First-principles data

Calculations on CuAl7 [No. 123] (on the lattice of AgAl7) with PBEsol (remark: doubtful) yield a DOS within ~0.2 eV of E_F of 0.376 states/eV per atom.
Calculations on CaGeN [No. 129] (+3% uniaxial strain along [001], other dimensions held) with r2SCAN yield an average nearest-neighbor distance ⟨d_NN⟩ of 2.060 Å, a shortest N–neighbor distance in the first coordination shell of 1.855 Å and a longest N bond length in the first coordination shell of 1.855 Å.